Simulation summary

When BaSrZn2O2S2 (space group Amm2) (-1.5% biaxial strain in the (001) plane) is calculated with GGA-PBEsol, the longest distance from O to its first shell of neighbours is 1.969 Å and the strain normal to the (001) plane is 1.299 %.
When tetragonal B4 Fe1 Mn1 Mo4 (space group P4/m) ((001) in-plane biaxial strain of +2%) is calculated with GGA-PBEsol, the density of states within about 0.2 eV of the Fermi level is 0.493 states/eV per atom, the spin polarisation near the Fermi level is -16.64 %, the largest spin moment on one atom is 1.924 μB, the energy relative to the unstrained cell is 12.69 meV/atom and the mean in-plane stress, positive in tension is 9.751 GPa.